Within PBEsol, Y3ScO6 (R-3) is found to have a median energy of the optical transitions of 8.520 eV.
A neutral O vacancy in ZnO (Pm-3n) (24-atom cell) was studied in PBEsol, where its median energy of the optical transitions equals 5.003 eV.
ordered FeSi1.5Ge2.5As1.5P2.5 (P1) was studied in HLE16, where its median energy of the optical transitions equals 3.235 eV.
Within TM, HfSn2S6 (C2/m) is found to have a median energy of the optical transitions of 5.304 eV.
MgBeGe2P4 (C2) was studied in PBEsol, where its median energy of the optical transitions equals 4.142 eV and its energy of mixing from MgGeP2 and BeGeP2 in the I-42d structure equals 45.81 meV/atom.
Within r2SCAN, SrH2F4 (Fddd) is found to have a median energy of the optical transitions of 17.54 eV.
Within rSCAN, PbTa2V2O11 (R-3m) is found to have a median energy of the optical transitions of 6.526 eV.
Ba2CuAg3O4 (C2/m) was studied in PBEsol, where its median energy of the optical transitions equals 4.758 eV and its energy of mixing from BaCu2O2 and BaAg2O2 in the I41/amd structure equals -2.401 meV/atom.
Within rev-vdW-DF2, SeO2 (Pmc21) (remark: doubtful: it relaxed to a cell whose proportions differ from the given one's by over 8%) is found to have a median energy of the optical transitions of 6.246 eV.
Within PBEsol, CaP (P-62m) is found to have a median energy of the optical transitions of 3.757 eV.
SrMg2Al2N4 (Cm) was studied in PBEsol, where its median energy of the optical transitions equals 6.683 eV.
ramsdellite TiO2 was studied in HSE06, where its median energy of the optical transitions equals 8.090 eV.
KTaO3 (Pm-3m) was studied in TASK, where its median energy of the optical transitions equals 8.165 eV.
SrYCuSTe2 (Cmcm) was studied in HSE06, where its median energy of the optical transitions equals 5.181 eV.
Ca3SbBr3 (Pm-3m) was studied in mBEEF, where its median energy of the optical transitions equals 5.878 eV.
zircon-type LuVO4 (I41/amd) was studied in r2SCAN, where its median energy of the optical transitions equals 7.272 eV.